DFT results

A neutral N vacancy (next to 4 Al and 2 Sc) in ScAl3N4 [Pm-3m] (32-atom cell, from the pure elements) was studied in r²SCAN, where its defect formation energy equals 4.77 eV.
A V_Se⁰ center in 2H-tungsten diselenide (24-atom cell, W-rich) was studied in MACE-MPA-0 (machine-learned potential) (remark: doubtful: it includes the strain energy of another functional's geometry), where its defect formation energy equals 1.57 eV.
Within PBE+D3, a neutral Cu interstitial in β-GaSe [P63/mmc] (32-atom cell, Ga-rich) (remark: doubtful: it includes the strain energy of another functional's geometry) is found to have a defect formation energy of 2.14 eV.
A neutral C vacancy (next to 1 Si and 3 Ta) in TaSiC2 [P63mc] (32-atom cell, from the pure elements) was studied in r²SCAN (remark: doubtful: it includes the strain energy of another functional's geometry), where its defect formation energy equals 1.10 eV.
A V_Cu⁰ center in cuprite copper(I) oxide (48-atom cell, O-rich) was studied in PBE+D3 (remark: doubtful: it includes the strain energy of another functional's geometry), where its defect formation energy equals 0.01 eV.
A neutral V vacancy in CrVSe2Te2 [P-6m2] (24-atom cell, from the pure elements) was studied in rev-vdW-DF2 (remark: doubtful), where its defect formation energy equals 1.45 eV.
Within GGA-PBE, a neutral O vacancy (next to 1 W) in WO3 [Cmcm] (32-atom cell, W-rich) (remark: doubtful) is found to have a defect formation energy of 1.20 eV.
A Cdᵢ⁰ center in Cd₃SSeTe [P3m1, trigonal] (under -1.5% of biaxial strain in the (0001) plane (on the ordered crystal's own axes), 24-atom cell, from the pure elements) was studied in GGA-PBEsol, where its defect formation energy equals 1.85 eV.